gas-phase reaction of SiH(N(CH₃)₂)3 and SiH₂Cl₂ yielding SiCl(N(CH₃)₂)3 and SiH₃Cl; ωB97M-V//ωB97X-D3(BJ) (remark: not checked against measurements; part of the path wasn't followed, so the barrier may be higher); ΔH‡(298 K) relative to separated reactants on the singlet surface: 118.8 kJ mol⁻¹
the gas-phase addition MoO2(acac)2 + NH3 → Mo(NH2O)(acac)2(OH), acac: acetylacetonate; ωB97M-V//ωB97X-D3(BJ) (remark: not checked against measurements); enthalpic barrier at 298 K from infinitely separated reactants along the triplet reaction path: 279.4 kJ mol⁻¹
gas-phase oxidative addition IrCp(CO) + HBr → IrHCpBr(CO); PBE0-D3(BJ)//ωB97X-D3(BJ) (remark: the same calculation in ωB97M-V missed its lab check on activation energies; strong spin-orbit coupling is left out); enthalpic barrier at 298 K from infinitely separated reactants along the triplet reaction path: -37.4 kJ mol⁻¹
gas-phase abstraction Cu(P(CH3)3)Cp + NH2 → Cu(P(CH2)(CH3)2)Cp + NH3; ωB97M-V//ωB97X-D3(BJ) (remark: this method missed its lab check on activation energies); activation enthalpy at 298 K relative to the separated reactants on the doublet surface: -7.2 kJ mol⁻¹
abstraction RuCl₂(CO)₃(g) + CH₃(g) → RuCl(CO)₃(g) + CH₃Cl(g); PW6B95-D3(BJ)//ωB97X-D3(BJ) (ωB97X-V for some structures) (remark: the same calculation in ωB97M-V missed its lab check on activation energies); activation enthalpy at 298 K relative to the separated reactants on the doublet surface: 9.1 kJ mol⁻¹
protolytic ligand substitution of RuCl₄(g) with (CH₃)₃CNH₂(g) that produces Ru((CH₃)₃CNH)Cl₃(g) and releases HCl(g); ωB97M-V//ωB97X-D3(BJ) (remark: this method missed its lab check on activation energies; a ground state's spin is unsure); ΔH‡(298 K) relative to separated reactants on the singlet surface: 22.4 kJ mol⁻¹
Ir(Me-amd)(CO)₂(g) + CH₃(g) → Ir(CH₃NC(CH₃)NCH₂)(CO)₂(g) + CH₄(g), Me-amd: N,N'-dimethylacetamidinate; r2SCAN-D4//ωB97X-D3(BJ) (remark: the same calculation in ωB97M-V missed its lab check on activation energies); activation enthalpy at 298 K relative to the separated reactants on the doublet surface: 13.3 kJ mol⁻¹
gas-phase formation of RuHF₄ and GeH₃F from RuF₅ and GeH₄ via ligand exchange; CCSD(T)//ωB97X-D3(BJ) (remark: not checked against measurements; its basis overbinds saddles with such heavy atoms, so the barrier is probably too low); enthalpy of activation at 298 K relative to the separated reactants on the quartet path: -44.4 kJ mol⁻¹